Simulation summary

a Si vacancy near the interface of SiO2 on relaxed Si0.75Ge0.25(001), 3.8 Å into the Si0.75Ge0.25 from interface 1, at a site bonded to 1 Ge + 3 Si / HSE06 hybrid DFT (remark: one site in one model; one charge is only metastable; includes a wider rearrangement of the stack; the carrier is trapped on other atoms nearby; its rebonding leaves an atom further out short of a bond; the defect moves or rebonds away from this site; not converged with the cell's size; this method missed its lab check) / (-1/-2) charge transition level above the VBM of Si0.75Ge0.25 1.07 eV / depth of the (-1/-2) level below the Si0.75Ge0.25 conduction band minimum -0.06 eV / -1/-2 trap level above the valence band edge of amorphous SiO2 5.23 eV / trap level (-1/-2) below EC of a-SiO2 2.24 eV
P on Si's site with added H near the interface of HfO2/SiO2 on Si0.75Ge0.25(001) strained to Si, 7.3 Å into the Si0.75Ge0.25 from interface 1, the upper (001) face of Si0.75Ge0.25 against SiO2 / HISS (remark: one site in one model; the passivant doesn't stay bonded at the defect; its depth differs with its charge; the same calculation in HSE06 missed its lab check) / (+2/0) charge transition level above the VBM of Si0.75Ge0.25 0.29 eV
Si vacancy with added H near the interface of pseudomorphic Si0.75Ge0.25 on Si(001), 3.4 Å into the Si0.75Ge0.25 from interface 1 / r2SCAN meta-GGA (remark: one site in one model; the same calculation in HSE06 missed its lab check) / (0/-1) charge transition level above the VBM of Si0.75Ge0.25 0.21 eV